{"compound": "isolated Ru adatom on Ag(110)", "method": "transition-state theory on RPBE with r²SCAN+rVV10's prefactor", "remark": "the same calculation in r2SCAN+rVV10 missed its lab check on barriers; the adatom is metastable, as it's lower once it enters or rearranges the surface; the prefactor is assumed, and may be tenfold off", "rate per path of exchange with a surface atom (25 °C) [s⁻¹]": 1.5e+08, "rate per path of exchange with a surface atom (100 °C) [s⁻¹]": 1.1e+09, "rate per path of exchange with a surface atom (250 °C) [s⁻¹]": 9.7e+09, "rate per path of exchange with a surface atom (400 °C) [s⁻¹]": 3.3e+10}
{"compound": "amorphous InGaZnO4", "system": "O atom (bonded to 1 In, 1 Ga and 1 Zn; 3.22 Å from the defect) at an O vacancy (charge +2; the missing O was bonded to 1 In, 1 Ga and 1 Zn; nearest metals In at 2.2 Å, Ga at 2.4 Å, Zn at 2.7 Å, Zn at 2.8 Å and In at 3.2 Å)", "method": "r²SCAN", "remark": "such values missed their lab check; a learned potential made the glass; the sign means little, as η is near 1", "quadrupole coupling C_Q of ¹⁷O [MHz]": 5.92, "field-gradient asymmetry η": 0.92}
{"compound": "alpha-aluminum(III) oxide", "system": "F_O, most favourable atomic arrangement for each defect charge", "method": "HSE", "remark": "not checked against measurements", "relaxation volume (charge +1, Fermi level at the valence band top) [Å³]": 1.7, "relaxation volume (charge +1, Fermi level at the conduction band bottom) [Å³]": 9.9, "slope of the formation energy with tensile biaxial strain in the (001) plane (charge +1, Fermi level at the valence band top) [meV/%]": 43, "slope of the formation energy with tensile strain under uniaxial stress along [100] (charge +1, Fermi level at the valence band top, minimum over orientations) [meV/%]": -7, "slope of the formation energy with tensile strain under uniaxial stress along [100] (charge +1, Fermi level at the valence band top, maximum over orientations) [meV/%]": 26}
{"compound": "gaseous NiCl⁻", "system": "triplet, anion of: nickel monochloride", "method": "PBE0-D3(BJ)//ωB97X-D3(BJ)", "remark": "the singlet is spin-contaminated, so the true gap is probably about twice this; a ground state's spin is unsure", "electronic energy of the singlet relative to the triplet [eV]": 0.15}